{"formula": "trigonal Na2HfF6", "sg": "P-31m", "xc": "HSE06+BSE", "Eb (lowest direct exciton) [eV]": 3.341, "photon energy of the first optically allowed exciton resonance [eV]": 6.955, "refractive index n at 589 nm with electron-hole interaction": 1.496}
{"formula": "LiO2Br", "sg": "P42/ncm", "xc": "HSE06+BSE", "Eb (lowest direct exciton) [eV]": 1.495}